First-principles data

Compound; Space group; Case; Method; Remark; ΔE_f [eV]
TiTaRu₂; P4/mmm; neutral Vac_{Ta}, 32-atom supercell, referenced to the pure elements; PET-OMAD-S (machine-learned potential); -; 1.14
In2Ga4P3Sb3; Pmm2; neutral O interstitial, 24-atom cell, from the pure elements; r2SCAN+D4; doubtful: it includes the strain energy of another functional's geometry; -1.90
Hg₂ZnS₂Se; P3m1; neutral Hg_{Zn}, 24-atom supercell, referenced to the pure elements; LAK; doubtful: it includes the strain energy of another functional's geometry; 1.72
TaNbP2; Cm; neutral Nb vacancy (site 1 of 2), 24-atom cell, from the pure elements; PBE; -; 4.56
Sr₂Pd₄As₂SbP; P4mm; neutral Vac_{Sr} (17-fold site), 30-atom supercell, referenced to the pure elements; PBE; -; 3.20
GaAl4Sb5; R3m; neutral Ga vacancy, 40-atom cell, from the pure elements; MACE-MPA-0 (machine-learned potential); -; 1.56
Zn₄SnSiO₈; I4̄; neutral Cuᵢ, 28-atom supercell, referenced to the pure elements; PBEsol+D3(BJ); doubtful: it includes the strain energy of another functional's geometry; 2.30
ordered HfSe₀.₇₅Te₁.₂₅; P3m1; neutral Seᵢ, 36-atom supercell, referenced to the pure elements; PBE+D3(BJ); -; 1.59
ordered W₀.₇₅Mo₀.₂₅S₂; Imm2; neutral Vac_{S} (site 2 of 4), 24-atom supercell, referenced to the pure elements; PET-OMAD-S+D3(BJ) (machine-learned potential); -; 3.68
ordered GeS₀.₂₅Se₀.₇₅; Pm; neutral Se_{Ge} (site 3 of 4), 32-atom supercell, referenced to the pure elements; PET-OMat-S (machine-learned potential); doubtful: it includes the strain energy of another functional's geometry; 1.47
ordered Zr₀.₂₅Ti₀.₇₅Si₂; Cm; neutral Si_{Ti} (site 1 of 2), 24-atom supercell, referenced to the pure elements; PET-MAD-S 1.6 (machine-learned potential); -; 4.43
RuCuAl₄; P4/mmm; neutral Cu_{Al}, 24-atom supercell, referenced to the pure elements; PBE; -; 0.47
CoTe₂; Pnnm; neutral Hᵢ, Te-rich case, periodic cell with 24 atoms; PET-OMat-S (machine-learned potential); -; 0.92
TaNbMo₂Al₁₂; Pmmm; neutral Vac_{Al} (site 2 of 6), 32-atom supercell, referenced to the pure elements; LAK; doubtful: it includes the strain energy of another functional's geometry; 0.89
ordered W₀.₅Mo₀.₅; C2/m; neutral Vac_{W} (next to 2 Mo and 6 W), Mo-rich case, periodic cell with 24 atoms; PET-OMat-S (machine-learned potential); -; 3.27
marcasite-type RuAs₂; -; neutral As_{Ru}, Ru-rich case, periodic cell with 24 atoms; PBE; -; 4.32
ordered Zr₀.₅Ti₀.₅O₂; Pmc2₁; neutral Vac_{Ti}, 24-atom supercell, referenced to the pure elements; r²SCAN; doubtful: it includes the strain energy of another functional's geometry; 16.26
GaAl2N3; Cmc21; neutral N-on-Al antisite (site 2 of 2), 24-atom cell, from the pure elements; PBE; -; 9.00
HfNbN₂; P3̄m1; neutral Vac_{Hf}, 32-atom supercell, referenced to the pure elements; MACE-MPA-0 (machine-learned potential); -; 2.87
InGa3Sb3As; Amm2; neutral Sb vacancy (next to 2 Ga and 2 In), 32-atom cell, from the pure elements; MACE-MPA-0 (machine-learned potential); -; 1.30
Pb₆SSe₃Te₂; Pm; neutral Se_{Pb} (site 2 of 6), 24-atom supercell, referenced to the pure elements; PBE; doubtful: it includes the strain energy of another functional's geometry; 2.18
SnPS3; Pc; neutral S vacancy (site 1 of 6), 40-atom cell, from the pure elements; LDA; doubtful: it includes the strain energy of another functional's geometry; 1.30
HfSSe; -; neutral Vac_{S} in a sheet, 36-atom supercell, referenced to the pure elements; LDA; -; 3.58
Li₂MnFeV₂O₈; C2/m; neutral Va_{O} (next to 1 Fe, 1 Li and 1 V), 42-atom supercell, referenced to the pure elements; PBEsol; -; 5.29